DFT results

## amorphous In-Ga-Zn oxide (In:Ga:Zn = 4:2:3), In atom (bonded to 6 O; 3.90 Å from the defect) at interstitial H (charge -1; as H on metal; nearest metals Zn at 1.6 Å, Zn at 2.0 Å, Ga at 2.5 Å, In at 3.2 Å and In at 3.2 Å)
LAK on r2SCAN geometries results
remark: such values missed their lab check, which had only other elements; a learned potential made the glass; usually not the lowest form at this charge
C_Q (e²qQ/h) of ¹¹⁵In: -252 MHz

## amorphous InGaZnO4 of low density (5.53 g/cm³), In atom (bonded to 5 O at 2.06 to 2.25 Å), defect-free, quenched sample 1
LAK on r2SCAN geometries results
remark: such values missed their lab check, which had only other elements; a learned potential made the glass
C_Q (e²qQ/h) of ¹¹⁵In: 272 MHz

## amorphous In-Ga mixed oxide with a molar In-to-Ga ratio of 3:1, In atom (bonded to 6 O; to 5 O without the defect; 2.84 Å from the defect) at interstitial H (charge +1; as a hydroxyl; nearest metals In at 2.7 Å, In at 2.8 Å, In at 2.8 Å, Ga at 3.0 Å and In at 3.2 Å)
r²SCAN results
remark: such values missed their lab check, which had only other elements; a learned potential made the glass; includes a lasting rearrangement of the glass
C_Q (e²qQ/h) of ¹¹⁵In: 192 MHz
quadrupolar asymmetry parameter ηQ: 0.55

## amorphous In-Zn mixed oxide with a molar In-to-Zn ratio of 1:1, In atom (bonded to 6 O at 2.12 to 2.34 Å) (the higher in coupling of 2 such), undefected host, quenched structure no. 4
HSE06 on r2SCAN geometries results
remark: such values missed their lab check, which had only other elements; a learned potential made the glass; the sign means little, as η is near 1
C_Q (e²qQ/h) of ¹¹⁵In: 207 MHz

## amorphous In-Ga-Zn-O (In:Ga:Zn = 2:1:3), In atom (with a share of the trapped electrons; neighbours O at 2.15, 2.31, 2.35 and 2.40 Å; nearest metal Zn at 2.76 Å; 4.5 Å from the defect) at interstitial H (charge -1; as a hydroxyl; nearest metals Zn at 2.4 Å, Zn at 2.6 Å, In at 2.7 Å, In at 2.7 Å and Zn at 2.8 Å)
LAK on r2SCAN geometries results
remark: such values missed their lab check, which had only other elements; a learned potential made the glass; it may ionize in a larger cell; metals trap two of the electrons, and in HSE06 such forms are almost never as stable as charge +1; includes a lasting rearrangement of the glass
C_Q (e²qQ/h) of ¹¹⁵In: -354 MHz
quadrupolar asymmetry parameter ηQ: 0.24

## amorphous In-Zn oxide (In:Zn = 5:1), In atom (bonded to 5 O and 1 H; to 5 O without the defect; 2.00 Å from the defect) at an O vacancy holding one H (charge +1; as H on metal; the missing O was bonded to 4 In; nearest metals In at 2.2 Å, In at 2.3 Å, In at 2.5 Å, In at 2.7 Å and Zn at 2.9 Å)
LAK on r2SCAN geometries results
remark: such values missed their lab check, which had only other elements; a learned potential made the glass
C_Q (e²qQ/h) of ¹¹⁵In: -61 MHz

## amorphous In-Ga-Zn oxide (In:Ga:Zn = 2:1:2), In atom (bonded to 4 O at 2.03 to 2.08 Å), defect-free, quenched sample 4
r²SCAN results
remark: such values missed their lab check, which had only other elements; a learned potential made the glass
C_Q (e²qQ/h) of ¹¹⁵In: -170 MHz
quadrupolar asymmetry parameter ηQ: 0.71

## amorphous In-Ga-Zn oxide (In:Ga:Zn = 5:1:6), In atom (bonded to 6 O; to 5 O without the defect; 3.48 Å from the defect) at interstitial H (charge +1; as a hydroxyl; nearest metals Zn at 2.5 Å, In at 2.6 Å, In at 2.7 Å, In at 3.1 Å and Ga at 3.2 Å)
LAK on r2SCAN geometries results
remark: such values missed their lab check, which had only other elements; a learned potential made the glass
C_Q (e²qQ/h) of ¹¹⁵In: -302 MHz

## amorphous In-Ga-Zn-O (In:Ga:Zn = 2:1:1), In atom (with a share of the trapped electrons; neighbours O at 2.10, 2.18, 2.35 and 2.52 Å; nearest metal Ga at 2.77 Å; 2.86 Å from the defect) at interstitial H (charge -1; as a hydroxyl; nearest metals Ga at 2.4 Å, Zn at 2.6 Å, Ga at 2.6 Å, Ga at 2.6 Å and In at 2.9 Å)
HSE06 on r2SCAN geometries results
remark: such values missed their lab check, which had only other elements; a learned potential made the glass; the structure isn't a minimum in HSE06; metals trap two of the electrons, and in HSE06 such forms are almost never as stable as charge +1; includes a lasting rearrangement of the glass
C_Q (e²qQ/h) of ¹¹⁵In: -430 MHz
quadrupolar asymmetry parameter ηQ: 0.38

## amorphous In-Ga-Zn-O (In:Ga:Zn = 3:1:2), In atom (neighbours O at 2.08, 2.13, 2.27, 2.29 and 2.32 Å; H at 1.95 Å; nearest metal Zn at 3.18 Å; 1.95 Å from the defect) at an O vacancy holding one H (charge +1; as H on metal; the missing O was bonded to 4 In; nearest metals In at 2.1 Å, In at 2.3 Å, In at 2.3 Å, In at 2.5 Å and Ga at 3.5 Å)
LAK on r2SCAN geometries results
remark: such values missed their lab check, which had only other elements; a learned potential made the glass
C_Q (e²qQ/h) of ¹¹⁵In: 254 MHz
quadrupolar asymmetry parameter ηQ: 0.70

## amorphous In-Ga-Zn-O (In:Ga:Zn = 1:1:4), In atom (bonded to 4 O and 1 H; to 5 O without the defect; 1.83 Å from the defect) at interstitial H (charge -1; as H on metal; nearest metals Zn at 1.7 Å, In at 1.8 Å, Zn at 2.6 Å, Ga at 3.2 Å and Zn at 3.2 Å)
r²SCAN results
remark: such values missed their lab check, which had only other elements; a learned potential made the glass; usually not the lowest form at this charge
C_Q (e²qQ/h) of ¹¹⁵In: -360 MHz
quadrupolar asymmetry parameter ηQ: 0.59

## amorphous In-Ga oxide (In:Ga = 1:5), In atom (bonded to 5 O at 2.04 to 2.16 Å), defect-free, quenched sample 2
r2SCAN with semicore states results
remark: such values missed their lab check, which had only other elements; a learned potential made the glass
C_Q (e²qQ/h) of ¹¹⁵In: 317 MHz

## amorphous In-Ga-Zn-O (In:Ga:Zn = 1:1:2), In atom (bonded to 5 O; to 6 O without the defect; 3.66 Å from the defect) at an O vacancy (charge +2; the missing O was bonded to 2 In and 2 Zn; nearest metals Zn at 2.1 Å, In at 2.1 Å, In at 2.5 Å, Zn at 2.7 Å and Zn at 3.3 Å)
HSE06 on r2SCAN geometries results
remark: such values missed their lab check, which had only other elements; a learned potential made the glass
C_Q (e²qQ/h) of ¹¹⁵In: -157 MHz

## amorphous In-Ga-Zn-O (In:Ga:Zn = 4:1:1), In atom (bonded to 6 O; 3.87 Å from the defect) at an O vacancy (charge 0; the missing O was bonded to 3 In; nearest metals In at 1.5 Å, In at 1.9 Å, In at 2.9 Å, In at 3.5 Å and In at 3.7 Å)
HSE06 on r2SCAN geometries results
remark: such values missed their lab check, which had only other elements; a learned potential made the glass; the structure isn't a minimum in HSE06
C_Q (e²qQ/h) of ¹¹⁵In: 140 MHz

## In2O3 in the amorphous phase, In atom (bonded to 5 O; 3.48 Å from the defect) at an O vacancy holding two H (charge 0; as two H on metals; the missing O was bonded to 4 In; nearest metals In at 2.0 Å, In at 2.1 Å, In at 2.9 Å, In at 3.2 Å and In at 3.6 Å)
HSE06 on r2SCAN geometries results
remark: such values missed their lab check, which had only other elements; a learned potential made the glass; the structure isn't a minimum in HSE06
C_Q (e²qQ/h) of ¹¹⁵In: -156 MHz

## amorphous In-Ga-Zn-O (In:Ga:Zn = 10:1:1), In atom (bonded to 6 O at 2.07 to 2.43 Å), undefected host, quenched structure no. 3
HSE06 on r2SCAN geometries results
remark: such values missed their lab check, which had only other elements; a learned potential made the glass
C_Q (e²qQ/h) of ¹¹⁵In: -210 MHz

## amorphous In-Ga-Zn oxide (In:Ga:Zn = 1:2:1), In atom (bonded to 5 O; 3.83 Å from the defect) at an O vacancy holding one H (charge +1; as H on metal; the missing O was bonded to 1 In and 2 Ga; nearest metals Ga at 1.8 Å, In at 1.9 Å, Ga at 2.2 Å, Ga at 3.6 Å and Ga at 3.7 Å)
LAK on r2SCAN geometries results
remark: such values missed their lab check, which had only other elements; a learned potential made the glass; includes a lasting rearrangement of the glass
C_Q (e²qQ/h) of ¹¹⁵In: -177 MHz

## amorphous In-Ga-Zn-O (In:Ga:Zn = 2:2:1), In atom (bonded to 6 O at 2.10 to 2.29 Å), undefected host, quenched structure no. 3
HSE06 on r2SCAN geometries results
remark: such values missed their lab check, which had only other elements; a learned potential made the glass; the sign means little, as η is near 1
C_Q (e²qQ/h) of ¹¹⁵In: 155 MHz

## amorphous In-Ga-Zn-O (In:Ga:Zn = 5:1:3), In atom (bonded to 6 O; 3.35 Å from the defect) at interstitial H (charge +1; as a hydroxyl; nearest metals Zn at 2.4 Å, In at 2.6 Å, Ga at 2.6 Å, In at 2.8 Å and In at 3.1 Å)
r²SCAN results
remark: such values missed their lab check, which had only other elements; a learned potential made the glass
C_Q (e²qQ/h) of ¹¹⁵In: -179 MHz
quadrupolar asymmetry parameter ηQ: 0.86

## amorphous In-Ga-Zn-O (In:Ga:Zn = 3:1:1), In atom (bonded to 5 O; 2.61 Å from the defect) at an O vacancy holding two H (charge +2; as one H on metal and a hydroxyl; the missing O was bonded to 3 In and 1 Ga; nearest metals Ga at 1.7 Å, In at 2.3 Å, In at 2.6 Å, In at 2.9 Å and In at 3.3 Å)
r²SCAN results
remark: such values missed their lab check, which had only other elements; a learned potential made the glass
C_Q (e²qQ/h) of ¹¹⁵In: -291 MHz
quadrupolar asymmetry parameter ηQ: 0.72

## amorphous In-Ga-Zn-O (In:Ga:Zn = 2:3:1), In atom (bonded to 6 O; 3.88 Å from the defect) at an O vacancy (charge +2; the missing O was bonded to 2 Ga and 1 Zn; nearest metals Zn at 1.6 Å, Ga at 2.4 Å, Ga at 2.7 Å, Zn at 3.5 Å and Ga at 3.5 Å)
LAK on r2SCAN geometries results
remark: such values missed their lab check, which had only other elements; a learned potential made the glass
C_Q (e²qQ/h) of ¹¹⁵In: -226 MHz

## amorphous In-Ga oxide (In:Ga = 1:2), In atom (bonded to 6 O; 2.52 Å from the defect) at interstitial H (charge +1; as a hydroxyl; nearest metals Ga at 2.3 Å, In at 2.5 Å, In at 2.5 Å, Ga at 2.7 Å and Ga at 2.9 Å)
r²SCAN results
remark: such values missed their lab check, which had only other elements; a learned potential made the glass
C_Q (e²qQ/h) of ¹¹⁵In: 238 MHz
quadrupolar asymmetry parameter ηQ: 0.52

## amorphous In-Ga mixed oxide with a molar In-to-Ga ratio of 1:1, In atom (bonded to 5 O at 2.05 to 2.19 Å) (the higher in coupling of 2 such), undefected host, quenched structure no. 3
HSE06 on r2SCAN geometries results
remark: such values missed their lab check, which had only other elements; a learned potential made the glass
C_Q (e²qQ/h) of ¹¹⁵In: 275 MHz

## amorphous In-Ga-Zn-O (In:Ga:Zn = 3:2:1), In atom (bonded to 5 O at 2.03 to 2.44 Å), undefected host, quenched structure no. 2
LAK on r2SCAN geometries results
remark: such values missed their lab check, which had only other elements; a learned potential made the glass
C_Q (e²qQ/h) of ¹¹⁵In: -267 MHz